Simulation summary

At the DFT-HSE06 level, the (001) surface plane of o-SiP2 (Pnma) (outermost layer P, subsurface 2 P, from the bulk band edges) shows a valence band maximum below the vacuum level of 6.05 eV.